{"compound": "orthorhombic Ti4C3O", "space_group": "Cmmm, orthorhombic", "method": "vdW-DF3-opt2", "density of states within about 0.4 eV of the Fermi level [states/eV per atom]": 0.329}